Simulation summary

## the gas-phase dissociative ionization e⁻ + CF3CH=CHCF3 → CF3CHCHCF2⁺ + F + 2 e⁻, parent molecule: (E)-1,1,1,4,4,4-hexafluoro-2-butene
r2SCAN-D4//ωB97X-D3(BJ) results
thermochemical threshold energy at 0 K: 12.87 eV